Calculated properties

According to r²SCAN, NaMgAs (P4/nmm, no. 129) has a net magnetic moment of 0.0 μB per atom. According to r²SCAN, Li5Cu(CN)6 (P31m, no. 157) has a net magnetic moment of 0.0 μB per atom. At the PBE level, Tl2HfCl6 (I4/m, no. 87) shows a net magnetic moment of 0.0 μB per atom. According to PBEsol, Sc2Co6Zn11 (Cm, no. 8) has a net magnetic moment of 0.3 μB per atom.